DFT results

When the reaction CFCCHC(CF2)O* → CF2CCHCCF* + O* on θ-CuAl2(101) is calculated with non-spin-polarized r2SCAN+rVV10//rev-vdW-DF2 (remark: the same calculation in rev-vdW-DF2 missed its lab check; these minima needn't be the lowest), the forward barrier from the local minimum just before the transition state is 0.769 eV and the reverse barrier from the local minimum just after the transition state is 2.127 eV.